First-principles data

At the r²SCAN with HSE06 band edges level, niobium replacing zirconium in GeO<sub>4</sub>Zr (I4<sub>1</sub>/a, no. 88) shows a unpaired electrons (charge -1) of 2.
At the r²SCAN with HSE06 band edges level, a missing niobium atom in fergusonite NbO<sub>4</sub>Y (C2/c, no. 15) shows a unpaired electrons (charge +3) of 2.
According to r²SCAN with HSE06 band edges, a missing hafnium atom in ordered Hf<sub>0.75</sub>Zr<sub>0.25</sub>O<sub>2</sub> (I-42m, no. 121) (Wyckoff position 4d (0, 0.5, 0.25)) (remark: From another starting structure this defect rearranged the whole cell, so a lower form exists, its energies are upper limits, and its levels may be wrong) has a unpaired electrons (charge 0) of 0.00, a unpaired electrons (charge -1) of 1 and a unpaired electrons (charge -2) of 0.00.
At the r²SCAN with HSE06 band edges level, interstitial N in Ga3AlN4 (P-43m) (remark: further charges may be stable) shows a unpaired electrons (charge +3) of 0.00.
According to r²SCAN with HSE06 band edges, molybdenum replacing arsenic in As<sub>2</sub>O<sub>6</sub>Pb (P-31m, no. 162) has a unpaired electrons (charge -1) of 2.
At the r²SCAN with HSE06 band edges level, Nb vacancy in Sr2NbN3 (C2/c) (remark: further charges may be stable) shows a unpaired electrons (charge -1) of 2 and a unpaired electrons (charge -3) of 2.
According to r²SCAN with HSE06 band edges, a missing tungsten atom in ordered Ba<sub>1.5</sub>Sr<sub>0.5</sub>ZnWO<sub>6</sub> (R3m, no. 160) (position 3a, x/a = 0, y/b = 0, z/c = 0.87) has a unpaired electrons (charge 0) of 2.
According to r²SCAN with HSE06 band edges, a missing tungsten atom in LaO<sub>8</sub>RbW<sub>2</sub> (C2/m, no. 12) (crystallographic site 4i, (x, y, z) = (0.3, 0, 0.07)) has a unpaired electrons (charge +4) of 2.
According to r²SCAN with HSE06 band edges, W on Ta's site in ZnTa2O6 (Pbcn) (site 4c at 0 0.44 0.25) has a unpaired electrons (charge -1) of 2.
At the r²SCAN with HSE06 band edges level, a missing tungsten atom in O<sub>3</sub>W (Pbcm, no. 57) (remark: The perfect crystal gains by a distortion that a defect or a carrier set off in the larger supercell, so it is probably unstable at 0 K, and these numbers are for the undistorted form) shows a unpaired electrons (charge +2) of 2.
At the r²SCAN with HSE06 band edges level, a missing magnesium atom in Ca<sub>2</sub>Li<sub>4</sub>MgN<sub>6</sub>Si<sub>2</sub> (C2/m, no. 12) shows a unpaired electrons (charge +2) of 2.
At the r²SCAN with HSE06 band edges level, a hydrogen interstitial defect in BaGa<sub>2</sub>O<sub>8</sub>Si<sub>2</sub> (C2/c, no. 15) shows a unpaired electrons (charge +1) of 0.00, a unpaired electrons (charge 0) of 1 and a unpaired electrons (charge -1) of 0.00.
According to r²SCAN with HSE06 band edges, W on Nb's site in SrNb2O6 (P21/c) (site 4e at 0.01 0.53 0.14) has a unpaired electrons (charge -1) of 2.
At the r²SCAN with HSE06 band edges level, a missing titanium atom in O<sub>24</sub>P<sub>6</sub>Ti<sub>3</sub>W (R3, no. 146) (position 3a, x/a = 0, y/b = 0, z/c = 0.22) shows a unpaired electrons (charge +4) of 2.
According to r²SCAN with HSE06 band edges, an oxygen interstitial in KNb<sub>3</sub>O<sub>8</sub> (Cmcm, no. 63) has a unpaired electrons (charge +2) of 0.00.